Computed values

Crystal, Space group, System, Method, Remark, Result
cubic gallium arsenide (GaAs), "F-43m, cubic", "Zn substituting for Ga at the Ga core of a 90° Shockley partial, Burgers vector 1/6⟨112⟩, line along ⟨110⟩, glide plane (111), core structure: glide set, with the double-period reconstruction, one defect per 16.0 Å of line", HSE06 on r2SCAN geometries, "the same calculation in r2SCAN missed its lab check in Si; includes the potential of a charged line, which depends on the cell", "Eb to the dislocation (Eb > 0 attractive), EF − E_VBM = 0.45 eV 0.73 eV; Eb to the dislocation (Eb > 0 attractive), EF − E_VBM = 1.19 eV -0.03 eV"
Si, Fd-3m, "Sb on Si's site at the perfect 60° dislocation, Burgers vector 1/2⟨110⟩, line along ⟨110⟩, glide plane (111), core structure: glide set, with a 5/7 ring and its core atoms paired along the line, one defect per 15.4 Å of line", HSE06 on r2SCAN geometries, the same calculation in r2SCAN missed its lab check, "Eb to the dislocation (Eb > 0 attractive), EF − E_VBM = 0.23 eV 0.47 eV; Eb to the dislocation (Eb > 0 attractive), EF − E_VBM = 0.73 eV 0.47 eV"
hexagonal gallium nitride (GaN), "P63mc, hexagonal", "interstitial lithium at an a-type threading edge dislocation (TED), Burgers vector 1/3⟨11-20⟩, line along [0001], glide plane (1-100), core structure: 5/7 ring, one defect per 10.4 Å of line", dielectric-dependent r2SCAN hybrid on r2SCAN geometries, the same calculation in r2SCAN missed its lab check in Si, "dislocation binding energy of the defect with charge +1, positive if attractive 1.99 eV"
hexagonal silicon carbide (SiC), "P63mc, hexagonal", "substitutional O on the C site at the Si core of the basal 30° Shockley partial dislocation, 4H polytype, Burgers vector 1/3⟨1-100⟩, line along ⟨11-20⟩, glide plane (0001), core structure: glide set, with its core atoms paired along the line, one defect per 12.3 Å of line", HSE06 on r2SCAN geometries, the same calculation in r2SCAN missed its lab check in Si, "Eb to the dislocation (Eb > 0 attractive), EF − E_VBM = 0.72 eV 0.47 eV; Eb to the dislocation (Eb > 0 attractive), EF − E_VBM = 2.96 eV 1.72 eV"
Ge, Fd-3m, "Ge vacancy at the perfect screw dislocation, Burgers vector 1/2⟨110⟩, line along ⟨110⟩, core structure: glide set, reconstructed with a double period, one defect per 16.1 Å of line", dielectric-dependent r2SCAN hybrid on r2SCAN geometries, the same calculation in r2SCAN missed its lab check in Si; an electronic state is unsure; the clean core has a lower form, "binding energy of the defect to the dislocation, positive for attraction, Fermi level 48% of the way from VBM to CBM, charge state 0 at the core vs -2 in the bulk 1.87 eV"